Hf<sub>2</sub>WZn (space group P4/mmm); r²SCAN; free-carrier plasma energy without interband screening: 4.74 eV; smallest eigenvalue of the unscreened plasma frequency tensor: 3.89 eV; lowest-energy plasmon: 19.32 eV; opaque-surface solar absorptance α<sub>sol</sub>: 46 %; visible transmittance T<sub>vis</sub> at a film thickness of 10 nm: 29 %; width of the energy range where the principal components of Re ε differ in sign: 0.00 eV